wurtzite gallium mononitride (space group P63mc), Mg(Ga)–Mn(Ga) pair, charge 0, spin 3/2, about Cs symmetry, nucleus: Ga with 4 N at 1.90 to 2.01 Å, 3.23 Å from the atom with the most spin, mean of 2 alike by DD-PBE0 on HSE06 geometries → quadrupole coupling eQVzz/h of ⁶⁹Ga 18.6 MHz, net spin on the atom (in its Voronoi cell) 0.010 electrons